Calculated properties

PBE gives Ti2OsIrCu (I4mm) a net magnetic moment μ of 0.0 Bohr magnetons per atom.

r²SCAN+rVV10 predicts that SbAsF8 (P21/m) has a mass density of 3.91 g cm⁻³, an E_hull (compound itself excluded from the hull) of 0 meV/atom and a cohesive energy of 3.69 eV per atom.

r²SCAN+rVV10 gives AsCoTe (P213, no. 198) a net magnetic moment μ of 0.0 Bohr magnetons per atom.

PBEsol+DMFT at 600 K with a fixed double counting predicts that Co2MnSc (Fm-3m, no. 225) (double counting: fixed, kelvin: 600) has a smaller of the magnetic-ion shares of the valence and conduction band edge states in DMFT, taken as 0 when no gap exists or a wide band sets it of 0.0 %.

HSE06 predicts that HgSe (P43) has a calculated VBM–CBM gap of 2.3 eV. As measured, HgSe (F-43m) has a band gap of 0.0 eV (zero-gap material).

PBE gives BNi2Ta2W (Cmcm, no. 63) a mass density of 14.20 g cm⁻³, an E_hull (compound itself excluded from the hull) of 51 meV/atom, a cohesive energy of 7.14 eV per atom and an electronic DOS g(EF) of 0.46 per eV per atom.

PBE predicts that RuScZn6 (Fm-3m, no. 225) has a site magnetic moment (max.) of 0.40 μ_B, a μ0M of 0.11 T, an absolute DOS spin polarization at EF of 0.0 % and a FM stabilisation energy against the most favourable competing order of 24 meV per magnetic atom.

r2SCAN predicts that CuF4Na (P21/c, no. 14) has a volume per atom of 12 A^3/atom.

r²SCAN+U+rVV10 predicts that NbWCl6 (C2) has a mass density of 4.38 g cm⁻³ and an E_hull (compound itself excluded from the hull) of 65 meV/atom.

r2SCAN predicts that Ba2O6OsSc (R-3m, no. 166) has a mass density of 7.37 g cm⁻³, an E_hull (compound itself excluded from the hull) of 38 meV/atom and a cohesive energy of 6.08 eV per atom.

HSEsol gives HgSe4SnTl2 (I-42m, no. 121) a volume per atom of 27 A^3/atom.

r2SCAN predicts that Fe4Mo2O13 (P312) has an enthalpy of formation of -1.7 eV per atom.